DFT results

Task: estimate the ωB97M-V//r2SCAN+rVV10 result for tetrakis(dimethylamido)hafnium adsorbed on a full inhibitor layer of butyl(dimethylamino)dimethylsilane (bound by SiMe2(nBu)(NMe2) + H* → SiC6H15* + C2H7N; 2.5 per nm²) on a-HfO₂ slab with 6.7 surface OH per nm² (A = 1.19 nm² per cell) (remark: not checked against measurements; one patch of a glass that a learned potential made).
Answer: molecular adsorption energy (negative if bound) -0.85 eV

Task: estimate the rev-vdW-DF2//r2SCAN+rVV10 result for the reaction AlMe3 → AlMe2* + Me* (AlMe3 = trimethylaluminium) on amorphous RuO₂ film on Ru(0001) bearing 3.8 OH/nm² (model of the native oxide on Ru) (A = 1.57 nm² per cell) (remark: not checked against measurements; its electronic state is in doubt; one patch of a glass that a learned potential made).
Answer: reaction energy (from the separated reactants to the adsorbed products) -2.11 eV

Task: estimate the r2SCAN+rVV10 result for bis(tert-butylimido)bis(dimethylamido)molybdenum adsorbed on wurtzite CoO(0001) with 5.7 bridging OH per nm² (a model of cobalt's native oxide) (1.40 nm² cell).
Answer: change in the cell's dipole moment on adsorption (positive if its positive end points outward) 0.55 e Å, zero-point correction to the adsorption energy 0.13 eV and harmonic entropy of adsorption (250 °C, 1 bar) -292 J/(mol K)

Q: What does transition-state theory on optB88-vdW//r2SCAN+rVV10 give for tricarbonyl(trimethylenemethane)ruthenium adsorbed on a full inhibitor layer of (dimethylamino)trimethylsilane (bound by SiMe3(NMe2) + H* → SiC3H9* + C2H7N; 2.5 per nm²) on α-cristobalite SiO2(101) with 4.9 single silanols per nm² (1.63 nm² cell) (remark: not checked against measurements; with estimated vibrations)?
A: The log10 of the rate constant of molecular desorption in s⁻¹ (150 °C) is 11.4 and the log10 of the rate constant of molecular desorption in s⁻¹ (250 °C) is 12.6.

Task: estimate the transition-state theory on ωB97M-V//r2SCAN+rVV10 result for tricarbonyl(trimethylenemethane)ruthenium adsorbed on H-capped germanium (100)-(2×1) surface, one H on each atom of the dimers (1.28 nm² supercell, gas pressure 10 Pa) (remark: not checked against measurements).
Answer: log10 of the equilibrium fractional coverage by the intact molecule, ignoring reactions (250 °C) -8.7

Q: What does rev-vdW-DF2//r2SCAN+rVV10 give for an inhibitor layer of (3-aminopropyl)triethoxysilane (bound by APTES + H* → SiC7H18NO2* + C2H6O) on a-Al₂O₃ slab with 7.2 surface OH per nm² (A = 1.11 nm² per cell) (remark: r2SCAN+rVV10 missed its lab check on layers' densities and losses; one more molecule would fit; one patch of a glass that a learned potential made; the slab has a lower form)?
A: The reaction energy per added molecule (from 0 to 0.9 per nm²) is -2.00 eV.

Task: estimate the transition-state theory on optB88-vdW//r2SCAN+rVV10 result for the reaction C4H9S* → C4H8 + SH* at a full inhibitor layer of butanethiol (bound by BuSH → C4H9S* + ½ H2; 7.0 per nm²) on bare (111) face of rhodium (A = 0.99 nm² per cell) (remark: r2SCAN+rVV10 missed its lab check on layers' densities and losses; a higher saddle may lie on the way; a lower path may exist; its electronic state is in doubt; r2SCAN+rVV10's magnetism here may be an artefact; with estimated vibrations).
Answer: Arrhenius activation energy of the forward reaction (250 °C) 2.25 eV, log10 of the rate constant of the forward reaction in s⁻¹ (250 °C) -8.9 and log10 of the reverse rate constant in s⁻¹ (250 °C) -3.1

Q: What does optB88-vdW//r2SCAN+rVV10 give for bis(N,N'-diisopropylacetamidinato)cobalt adsorbed on clean TiN(100) surface (A = 1.78 nm² per cell) (remark: not checked against measurements; the adsorbed molecule has a nearly broken bond)?
A: The molecular adsorption energy (negative if bound) is -3.27 eV.

Task: estimate the transition-state theory on r2SCAN+rVV10 result for the reaction [C2H3O2]* + HfCp2Me2 → Me* + [C2H3O2]Hf(C5H5)2Me* (HfCp2Me2 = bis(cyclopentadienyl)dimethylhafnium) at a full inhibitor layer of acetic acid (bound by AcOH → C2H3O2* + ½ H2; 6.7 per nm²) on bare Cu(111) (1.48 nm² cell, gas at 10 Pa) (remark: not checked against measurements; a product has no bond to the surface, and might desorb; with estimated vibrations).
Answer: log10 of the reverse rate constant in s⁻¹ (250 °C) -8.3

Q: What does transition-state theory on rev-vdW-DF2//r2SCAN+rVV10 give for the reaction MoO2(acac)2 → MoO2(acac)* + acac* (MoO2(acac)2 = bis(acetylacetonato)dioxomolybdenum) on bare Ru(0001) (1.57 nm² cell, gas at 10 Pa) (remark: this method missed its lab check on sticking probabilities; a bond of the adsorbed molecule is much longer than in the gas; a higher saddle may lie on the way; an unconfirmed saddle; with estimated vibrations)?
A: The log10 of the net rate per site in s⁻¹, ignoring competing reactions (150 °C) is 4.1, the log10 of the net rate per site in s⁻¹, ignoring competing reactions (250 °C) is 3.8, the log10 of the net rate per site in s⁻¹, ignoring competing reactions (350 °C) is 3.3 and the log10 of the net rate per site in s⁻¹, ignoring competing reactions (450 °C) is 2.9.

Q: What does optB88-vdW//r2SCAN+rVV10 give for the reaction HfCl4 → HfCl3* + Cl* at a full inhibitor layer of (dimethylamino)trimethylsilane (bound by SiMe3(NMe2) → SiC5H14N* + H*; 2.7 per nm²) on bare CoSi2(111), ending in a Si-Co-Si trilayer (1.10 nm² cell) (remark: not checked against measurements; a surface atom is drawn up, over an unknown barrier)?
A: The reaction energy (from the separated reactants to the adsorbed products) is 0.31 eV.

Q: What does transition-state theory on optB88-vdW//r2SCAN+rVV10 give for tetraisopropoxohafnium adsorbed on a full inhibitor layer of aniline (bound by aniline → C6H6N* + ½ H2; 2.7 per nm²), less one molecule per cell, on bare (110) face of tungsten (1.48 nm² supercell, gas pressure 10 Pa) (remark: not checked against measurements; with estimated vibrations)?
A: The log10 of the equilibrium fractional coverage by the intact molecule, ignoring reactions (250 °C) is -4.8.

Q: What does transition-state theory on rev-vdW-DF2//r2SCAN+rVV10 give for the reaction Mo(MeCp)(CO)2(NO) → O* + C8H7MoNO2* (Mo(MeCp)(CO)2(NO) = dicarbonyl(methylcyclopentadienyl)(nitrosyl)molybdenum) at a full inhibitor layer of aniline (bound by aniline → C6H6N* + ½ H2; 2.6 per nm²) on bare (110) face of molybdenum (1.54 nm² supercell, gas pressure 10 Pa) (remark: not checked against measurements; a spectator ligand has slipped on or left its metal; other bonds change too; the inhibitors move aside, over an unknown barrier; with estimated vibrations)?
A: The log10 of the reverse rate constant in s⁻¹ (250 °C) is 2.0.

Q: What does transition-state theory on HSE06-D3(BJ)//r2SCAN+rVV10 give for the reaction O-H* + MoO2Cl2 → O-MoO2Cl* + HCl at a full inhibitor layer of butylphosphonic acid (bound by BuPO3H2 + OH* → PC4H10O3* + H2O; 1.4 per nm²), less one molecule per cell, on amorphous WO₃ with an OH density of 4.1 nm⁻², as a model of native W oxide (1.46 nm² supercell, gas pressure 10 Pa) (remark: not checked against measurements; a lower path may exist; from a constrained structure, not a true saddle; one patch of a glass that a learned potential made; the constraint may raise the top; with estimated vibrations)?
A: The log10 of the net rate per site in s⁻¹, ignoring competing reactions (250 °C) is 0.0, the log10 of the net rate per site in s⁻¹, ignoring competing reactions (400 °C) is -0.1 and the log10 of the net rate per site in s⁻¹, ignoring competing reactions (550 °C) is -0.2.

Task: estimate the optB88-vdW//r2SCAN+rVV10 result for the reaction O-H* + HfCl4 → O-HfCl3* + HCl at a full inhibitor layer of butanethiol (bound by BuSH + OH* → C4H9S* + H2O; 5.8 per nm²), less one molecule per cell, on hydroxylated hexagonal La2O3(0001), with 10.0 OH per nm² (1.20 nm² cell) (remark: not checked against measurements; from a constrained structure, not a true saddle; the slab has a lower form; the surface has many forms, and lower ones may exist; the true top may be higher).
Answer: transition-state energy (relative to the separated reactants) -0.01 eV, activation barrier (from the adsorbed state) 0.74 eV and shift of the transition-state energy by the inhibitor (inhibited less uninhibited surface, each at its best site) 2.30 eV

Q: What does transition-state theory on optB88-vdW//r2SCAN+rVV10 give for the reaction [C5H7O2]* + HfCl4 → Cl* + [C5H7O2]HfCl3* at a full inhibitor layer of acetylacetone (enol) (bound by Hacac + OH* → C5H7O2* + H2O; 2.8 per nm²), less one molecule per cell, on Cu2O(100) with 5.6 bridging OH per nm² (a model of copper's native oxide) (1.43 nm² cell, gas at 10 Pa) (remark: not checked against measurements; from a constrained structure, not a true saddle; in the adsorbed product the ligand only bridges to the surface; no saddle was found; the product can fall back, so it assumes a further step that takes 1 s; with estimated vibrations)?
A: The log10 of the net rate per site in s⁻¹, ignoring competing reactions (150 °C) is -6.1, the log10 of the net rate per site in s⁻¹, ignoring competing reactions (250 °C) is -4.9 and the log10 of the net rate per site in s⁻¹, ignoring competing reactions (350 °C) is -4.2.

Task: estimate the transition-state theory on HSE06-D3(BJ)//r2SCAN+rVV10 result for the reaction Ru(cymene)(chd) → Ru(cymene)* + chd (Ru(cymene)(chd) = (1,3-cyclohexadiene)(p-cymene)ruthenium) on amorphous MoO3 with 4.1 OH per nm² (a model of molybdenum's native oxide) (1.46 nm² cell, gas at 10 Pa) (remark: r2SCAN+rVV10 missed its lab check on sticking probabilities; a lower path may exist; an upper limit; from a constrained structure, not a true saddle; its electronic state is in doubt; one patch of a glass that a learned potential made; with estimated vibrations).
Answer: log10 of the net rate per site in s⁻¹, ignoring competing reactions (150 °C) -10.5, log10 of the net rate per site in s⁻¹, ignoring competing reactions (250 °C) -6.2, log10 of the net rate per site in s⁻¹, ignoring competing reactions (350 °C) -4.7 and log10 of the net rate per site in s⁻¹, ignoring competing reactions (450 °C) -4.3

Q: What does r2SCAN+rVV10 give for the reaction MoOCl(μ-O)* + H2 → MoHCl(OH)(μ-O)* on Si(100)-(2×1), with one H on each dimer atom, carrying the product of Si-H* + MoO2Cl2 → Si-MoO2Cl* + HCl (with one of its O inserted into a bond of the surface) (1.18 nm² cell) (remark: not checked against measurements; a barrierless path may exist; a spin crossing wasn't calculated; a structure isn't fully relaxed; its electronic state is in doubt; the path was followed in a higher electronic state; the precursor's own reaction is doubtful)?
A: The transition-state energy (relative to the separated reactants) is 0.89 eV.

Q: What does r2SCAN+rVV10 give for the reaction C8H18O3P* + H* → C8H18 + HO3P* at a full inhibitor layer of octylphosphonic acid (bound by OctPO3H2 + NH2* → PC8H18O3* + NH3; 4.3 per nm²) on amorphous Si3N4 with 4.3 NH2 and 4.3 NH per nm² (1.16 nm² cell) (remark: this method missed its lab check on layers' densities and losses; its edge-sharing tetrahedra may be unusually reactive; one patch of a glass that a learned potential made; other bonds change too; the slab has a lower form)?
A: The reaction energy (to the adsorbed products) is 2.62 eV, the reaction energy (to the separated products) is 3.24 eV and the desorption energy of the gaseous product is 0.62 eV.

Task: estimate the transition-state theory on optB88-vdW//r2SCAN+rVV10 (no better than guessing on published processes) result for the initial uptake of tetrakis(ethylmethylamido)hafnium with no inhibitor on bare Cu(111) versus α-cristobalite SiO2(101) with 4.9 Si-H per nm² (precursor pressure of 10 Pa) (remark: r2SCAN+rVV10 missed its lab check on sticking probabilities; first steps on ideal surfaces, not a film's selectivity; the limits are for a further step that takes 1 s or no time; this approach missed its lab check on selectivity; uptake on Cu(111) may be too high).
Answer: lower limit of log10 of the uptake rate on Cu(111) over that on H-terminated cristobalite (150 °C) 7.7, lower limit of log10 of the uptake rate on Cu(111) over that on H-terminated cristobalite (250 °C) 8.1, lower limit of log10 of the uptake rate on Cu(111) over that on H-terminated cristobalite (350 °C) 8.1, upper limit of log10 of the uptake rate on Cu(111) over that on H-terminated cristobalite (150 °C) 14.9, upper limit of log10 of the uptake rate on Cu(111) over that on H-terminated cristobalite (250 °C) 14.0 and upper limit of log10 of the uptake rate on Cu(111) over that on H-terminated cristobalite (350 °C) 13.0

Task: estimate the r2SCAN+rVV10 result for tricarbonyl(trimethylenemethane)ruthenium adsorbed on a full inhibitor layer of bis(dimethylamino)dimethylsilane (bound by SiMe2(NMe2)2 → SiC4H12N* + C2H6N*; 1.3 per nm²), less one molecule per cell, on bare C54-phase TiSi₂(001) (A = 1.57 nm² per cell) (remark: the adsorbed molecule has taken so much charge that it has all but reacted; the slab has a lower form).
Answer: height of the precursor's Ru above the undisturbed layer's top heavy atom -0.9 Å and net Bader charge of the adsorbed molecule -3.66 e

Q: What does r2SCAN+rVV10 give for H2 adsorbed on a full inhibitor layer of pyridine (bound by pyridine → C5H4N* + ½ H2; 4.2 per nm²) on bare (111) face of platinum (A = 1.67 nm² per cell) (remark: this method missed its lab check on layers' densities and losses)?
A: The molecular adsorption energy (negative if bound) is -0.05 eV.